r²SCAN gives Be2MgZn5S8 in Amm2 a volume of 18.5 Å³ per atom.

TM gives a neutral Co vacancy (site 1 of 2) in Fe3Co4 in R-3m (28-atom cell) a density of states within about 0.4 eV of the Fermi level of 0.637 states/eV per atom, a spin polarisation near the Fermi level of -48.18 %, a net spin moment of the cell of 58.53 μB and a largest spin moment on one atom of 2.802 μB.

r²SCAN predicts that NiAgCu5 in R3m has an energy of formation of 0.11 eV per atom.

r²SCAN predicts that a (100) film of Sc5HfN4 (about 13 Å thick (on the ordered crystal's own axes)) has a calculated band gap of 0.00 eV.

rev-vdW-DF2 gives a (110) slab of V9Mo2 in C2/m (4.0 Å film) a density of states within about 0.2 eV of the Fermi level of 1.113 states/eV per atom.

GGA-PBEsol predicts that Gd_La in LaCO in C2/m (1 in 8) has a net spin moment of the cell of 7 μB and a largest spin moment on one atom of 6.858 μB.

r²SCAN predicts that V_Cu× in RuCuZn2 in P4/mmm (32-atom cell) has a density of states within about 0.4 eV of the Fermi level of 0.387 states/eV per atom.

HSE predicts that Zn substituting for Ga in ZrNbGa in I4/mmm (1 in 10) has a substitution energy of 1.30 eV.

HSE gives a neutral Mg-on-Zn antisite in Mg6ZnAl in P3m1 (72-atom cell, from the pure elements) (remark: doubtful: it includes the strain energy of another functional's geometry) a defect formation energy of 0.33 eV.

optB86b-vdW gives Zr_Cu× in ZrRhCuSi2 in I-4m2 (25-atom cell, from the pure elements) (remark: doubtful: it includes the strain energy of another functional's geometry) a defect formation energy of 0.42 eV.

r2SCAN+D3(BJ) gives Bi_Se in a sheet of MgPSe3 (1 in 24) a net spin moment of the cell of 1 μB and a largest spin moment on one atom of 0.269 μB.

HSE predicts that a (010) slab of Ca4PBr5 in C2/m (4.2 Å film) has an ionization potential of 5.11 eV.

HSE gives a (11-20) slab of OsTlO3 in R-3 (10.9 Å film) (remark: doubtful: the gap is so narrow that the bands may be crossed or inverted) a calculated smallest direct gap of 0.046 eV.

GGA-PBEsol predicts that a (100) slab of YRh2GaSi in P4/nmm (8.1 Å film) has a work function of 4.14 eV.

PET-OMAD-S (machine-learned potential) predicts that Sn6Te5 in C2/m has a bulk modulus of 22 GPa.

HSE gives Mn_Ni in NbNi2Zn3 in P4/mmm (1 in 8) (remark: doubtful: the cell isn't fully relaxed) a substitution energy of 0.07 eV.

PET-MAD-S 1.6 (machine-learned potential) gives V_Ag× in LaAgGa6 in P4/mmm (32-atom cell, from the pure elements) a defect formation energy of 0.15 eV.

vdW-DF gives La substituting for Ca in Ba3CaPd in R-3m (1 in 7) (remark: doubtful: it includes the strain energy of another functional's geometry) a substitution energy of 0.73 eV.

PET-OMat-S (machine-learned potential) predicts that Y_Hf in Hf4CuSi in P4/mcc (1 in 16) has a substitution energy of 0.64 eV.

r²SCAN gives Au2Cu3 in P4/m a lattice constant a of 6.201 Å and a lattice constant c of 3.632 Å.

LDA gives Rh_Mg× in MgHfRh4Zn2 in P4/mmm (32-atom cell) a density of states within about 0.4 eV of the Fermi level of 0.538 states/eV per atom.

r2SCAN+D3(BJ) predicts that a (001) slab of rubidium silanide in P21/m (13.2 Å film) has an ionization potential of 4.46 eV.

HISS predicts that N_O (3-fold site) in H2PbAlO2F3 in P-1 (1 in 8) (remark: doubtful: the result may have an error that comes from the set-up or the analysis) has a largest spin moment on one atom of 0.280 μB.

MS0 predicts that YAl in Pm-3m (remark: doubtful) has a density of states within about 0.4 eV of the Fermi level of 0.324 states/eV per atom.

PET-OMat-S (machine-learned potential) gives Te_Sn× in a sheet of Sn2TeSe6 (27-atom cell, from the pure elements) a defect formation energy of 1.00 eV.

GGA-PBEsol gives the (11-20) surface of CuIrS2 in R-3m (14.3 Å film) an electron affinity of 5.02 eV.

HSE gives Si_Au× in Pd2AuSi4 in R-3m (28-atom cell) a density of states within about 0.4 eV of the Fermi level of 0.251 states/eV per atom.

DD-RSH-CAM predicts that Au substituting for Al in rhombohedral BiAlO3 in R3c (1 in 8) has a calculated gap between filled and empty levels of 3.523 eV, a net spin moment of the cell of 2 μB and a largest spin moment on one atom of 1.012 μB.

PBEsol+D3(BJ) predicts that Al_Ag× in Mg3Ag2Al7 in R-3m (48-atom cell) has a density of states within about 0.4 eV of the Fermi level of 0.352 states/eV per atom.

r2SCAN+rVV10 gives Y_Ba in Ba2LaRuO6 in P-1 (1 in 6) (remark: not the ground state; doubtful: it includes the strain energy of another functional's geometry) a substitution energy of -0.65 eV.

r2SCAN+D3(BJ) gives Bi_Nb in 1T-niobium ditelluride (11.1% Bi) (remark: doubtful: the cells may differ in a second way, such as a distortion that only some of them made, so their differences needn't come from the stated change) a lattice constant a of 3.781 Å, a lattice constant c of 6.668 Å and a change in volume per atom of 2.144 %.

HSE12s predicts that the (110) surface of Ti2MoPd in Fm-3m (11.0 Å film) has a work function of 4.44 eV.